DFT results

With DFT-r2SCAN, we obtain for the (010) surface of Al2Se3 (Cc) (ending in Al over AlSe3) a γ_surf of 0.42 J m-2. With r²SCAN with HSE06 band edges, we obtain for a native Ti interstitial in anatase TiO2 (defect formation energy minimized over growth conditions) (remark: further charges may be stable) a defect formation energy of the +4 charge state for EF at the valence band edge of -12.76 eV and a defect formation energy of the +3 charge state for EF at the valence band edge of -9.48 eV. Calculations on Zn on Al's site next to Zn on Al's site in wurtzite AlN (P63mc) with DFT-HSE06 yield an E_bind (positive if bound) for p-type limit, EF = Ev of 0.14 eV, an E_bind (positive if bound) for EF = Ev + Eg/2 of -0.63 eV, an E_bind (positive if bound) for n-type limit, EF = Ec of -0.63 eV and an E_bind (positive if bound) for neutral defects of 0.11 eV. Calculations on tetragonal Zr2SiAsTe2 (P-4m2) with r²SCAN+rVV10 yield a monolayer strain on release from the crystal of -0.2 %, a stacking period per layer in the parent crystal of 10.02 angstrom and a shortest interlayer contact of 4.09 angstrom. Calculations on F at the S position in tetragonal HgAg2GeS4 (I-42m) with DFT-HSE06 yield a (0/1+) donor level above the valence band of 1.22 eV and a (0/1+) donor level below the conduction band of 0.01 eV. With r²SCAN with HSE06 band edges, we obtain for Sn on In's site in Cu2In2TeS3 (C2) (in the growth that favours it most) a defect formation energy of the +1 charge state for EF at the valence band edge of -0.16 eV, a defect formation energy of the 0 charge state for EF at the valence band edge of 0.70 eV and a defect formation energy of the -1 charge state for EF at the valence band edge of 1.69 eV. With r²SCAN with HSE06 band edges, we obtain for C at the O position in monoclinic La2O4 (C2/m) (Wyckoff position 4i (0.43, 0, 0.57)) a zero-phonon transition energy for electron capture by the q = +1 defect of 2.80 eV, a Franck-Condon shift dFC for capture of an electron by a center of charge +1 of 0.95 eV, an average phonon energy ⟨ħω⟩ for electron trapping at a defect of charge +1 of 119 meV, a classical barrier height Eb for radiationless electron capture at defect charge +1 of 0.91 eV, a luminescence band maximum for radiative capture of an electron by the defect with charge +1 of 1.86 eV and a free-to-bound emission linewidth at room temperature (electron capture in charge state +1) of 0.80 eV. Calculations on a (010) slab of orthorhombic Nb2BaO6 (C2221) (terminated by 4 O over 2 O) with DFT-r2SCAN yield a computed surface bandgap Eg of 2.64 eV.